First-principles data

compound & space group & method & volume [Å³/atom] \\
\hline
monoclinic ScGa2AlN4 & Pm, monoclinic & GGA-PBE & 12 \\